First-principles data

r²SCAN+rVV10 gives InMe3 adsorbed on bare diamond(100), with symmetric dimers (2×1) (coverage 0.99 per nm², reacted: split into InCH3 (on C) and 2 × CH3 (on C), 2 In-C bonds opened) a closest bonding distance of adsorbate In to surface C of 2.26 Å and a shortest bond from adsorbed C to substrate C of 1.53 Å.